Simulation summary

- Co2 Fe1 Nb3 Ti6 [Cmmm, #65]: AM05 (remark: doubtful: it includes the strain energy of another functional's geometry) mixing energy relative to Ti2NbCo and Ti2NbFe in the P4/mmm structure 5.025 meV atom⁻¹
- Ti6Nb3Fe2Co [Cmmm]: AM05 (remark: doubtful: it includes the strain energy of another functional's geometry) mixing energy relative to Ti2NbCo and Ti2NbFe in the P4/mmm structure 5.298 meV atom⁻¹